First-principles data

* SnNb2B3 in Cmmm, orthorhombic: DFT (r2SCAN) formation energy -0.57 eV atom⁻¹